First-principles data

With Stillinger-Weber (force field), we obtain for Zn5SeTe4 [I-4, No. 82] a volume of 27.2 Å³ per atom.
Calculations on SnSiO4 [Cmmm, No. 65] (ε_biax = -0.8% in the (100) plane) with HSE06@PBE yield a computed band gap of 3.79 eV.
With GFN1-xTB (tight binding), we obtain for GeSi7 [R3m, No. 160] ((0001) plane strained biaxially by -2.25%, remaining dimensions unchanged) a hole mass (harmonic mean over directions) of 0.291 m_e, an energy relative to the unstrained cell of 15.47 meV/atom and a mean in-plane stress, positive in tension of -5.263 GPa.
With PET-MAD-S 1.6 (machine-learned potential), we obtain for CdS2 [Pa-3, No. 205] (lattice fixed to that of ZnS2) a lowest optical phonon at the zone centre (negative if imaginary) of 24.06 cm⁻¹.